{"compound": "Ti4SnGeAs2Te4", "space_group": "#121", "method": "r2SCAN+rVV10", "remark": "doubtful: it includes the strain energy of another functional's geometry", "energy of mixing from Ti2GeAsTe2 and Ti2SnAsTe2 in the P-4m2 structure [meV/atom]": 24.84}
{"compound": "TiNb2Mo2N5", "space_group": "#156", "method": "PET-OMAD-S (machine-learned potential)", "formation energy [eV/atom]": -1.12}
{"compound": "Sc5SbBi4", "space_group": "#71", "method": "vdW-DF3-opt1", "volume [Å³/atom]": 25.9}
{"compound": "Mg3SnO", "space_group": "#221", "system": "lattice parameters set to Mg3GeO values", "method": "vdW-DF2", "lowest optical phonon at the zone centre (negative if imaginary) [cm⁻¹]": 172.1}